amorphous InGaZnO4 of low density (5.53 g/cm³), In atom (bonded to 5 O; 3.82 Å from the defect) at an O vacancy (charge +2; the missing O was bonded to 2 In and 1 Ga; nearest metals In at 2.4 Å, In at 2.5 Å, Ga at 2.9 Å, Ga at 3.0 Å and Zn at 3.1 Å) by HSE06 on r2SCAN geometries (remark: such values missed their lab check, which had only other elements; a learned potential made the glass; the sign means little, as η is near 1) → ¹¹⁵In nuclear quadrupole coupling constant (C_Q) -199 MHz
otherwise H-covered 4H-SiC(000-1) with bilayer steps, reaction N2(g) → N2* (addition to dangling bonds; one N atom bonds to each site) at an atom of a step's edge and the lower terrace's nearest (bare Si and bare C), 2.62 nm² cell by RPBE//r2SCAN+rVV10 (remark: r2SCAN+rVV10 missed its lab check on barriers; a barrierless path may exist) → activation energy from the adsorbed state 0.18 eV, ΔE‡ measured from the infinitely separated reactants 0.23 eV, activation energy of the reverse reaction 0.34 eV, Ea,overall (largest energy increase from any state to a later one) 0.23 eV
a single Ir adatom on monolayer 1T-PtSe2, unreacted with the surface by r2SCAN+rVV10 (remark: this method missed its lab check; rests on an intact structure that is metastable against reacting with the surface) → energy gain on adsorption of an isolated atom, E(slab) + E(free atom) − E(adatom/slab) 2.88 eV
bare W(110) surface, reaction C5H5* + H* → CpH (ligand's removal by adsorbed hydrogen; following CpH → C5H5* + H*), surface supercell of 1.13 nm² by r2SCAN+rVV10 (remark: not checked against measurements) → ΔE_rxn (separated products) 3.69 eV, reaction energy ΔE before by-product desorption, products adsorbed 0.80 eV, product desorption energy 2.89 eV
Si(100) 2×1 with both atoms of every dimer bearing one Br, etch step (*Si)2(*SiBr)SiBr + Br2(g) → (*Si)2SiBr2 + *SiBr2 (Br2 breaking the Si-Si dimer bond), cell area 1.18 nm² by transition-state theory on RPBE//r2SCAN+rVV10 (remark: r2SCAN+rVV10 missed its lab check on barriers; a lower path may exist) → log10(rate/s⁻¹) per free site, from the gas at 1 Torr and 25 °C -27.8, log10(rate/s⁻¹) per free site, from the gas at 1 Torr and 250 °C -15.0, log10(rate/s⁻¹) per free site, from the gas at 1 Torr and 600 °C -8.1
the second intermediate in the aqueous cleavage of the Si-N bond of Si(NH2)3-NHSi(NH2)3 (a cluster model of silicon nitride) by water (helped by H3PO4), 3 further explicit waters, etchant at 1 mol/L, associative path; at this point: adduct by B3LYP-D4/C-PCM → Si–N(leaving group) distance 1.775 Å, interatomic distance between Si and O in the new bond 1.762 Å, new bond–leaving group bond angle 97 deg
Ge, iron substitutional by r2SCAN with HSE06 band edges (remark: a further charge may be stable; a charge may not be stable; this method missed its lab check) → lowest stable charge state -2 e
gas-phase reaction SnCl2(NMe2)2 → SnCl2(NMe2) + NMe2 by a collision-limit estimate on PBE0-D3(BJ) (remark: not checked against measurements) → log10 of an upper bound on the high-pressure rate constant in s⁻¹ at 200 °C -0.7, log10 of an upper bound on the high-pressure rate constant in s⁻¹ at 300 °C 3.0, log10 of an upper bound on the high-pressure rate constant in s⁻¹ at 400 °C 5.7
layer of O adatoms on Si-terminated RhSi (011) (MnP-type, axes b < a < c), A = 1.58 nm² by rev-vdW-DF2 (remark: not checked against measurements; the surface itself rearranges; lies above a mixture of thinner and denser layers in rev-vdW-DF2; may be far too high, as forms that rebuild the surface were set aside) → average formation energy per adsorbate at a coverage of 13.3 nm⁻², relative to gas-phase O₂ -2.45 eV
substrate-free HfO₂ film with a thickness of 6 cation layers, cut parallel to the (010) plane of the polar Pca21 crystal, clean (1×2) slab, [001] polar axis by r2SCAN+rVV10 (remark: not checked against measurements) → mean cation–anion bond length in cation layer 1 (numbered from the surface, average of the two faces) 2.075 Å, mean cation–anion bond length in cation layer 2 (numbered from the surface, average of the two faces) 2.128 Å, mean cation–anion bond length in cation layer 3 (numbered from the surface, average of the two faces) 2.135 Å
RuI₃ + I⁺ + 2e⁻ channel in the electron ionization of gas-phase RuI₄ by B2GP-PLYP-D3(BJ)//ωB97X-D3(BJ) (remark: not checked against measurements; includes a large, rough spin-orbit shift) → thermodynamic threshold energy at 0 K 12.67 eV
tetragonal ZrO₂, platinum incorporated on the zirconium sublattice by r2SCAN with HSE06 band edges (remark: spin-orbit coupling matters here, and is left out; less sure for a partly filled d or f shell; an unsure finite-size correction; the carriers may be the host's own; a charge may not be stable; the host's gap may be too narrow) → (6+/5+) transition level above the valence band 0.62 eV, (6+/5+) transition level below the conduction band 5.08 eV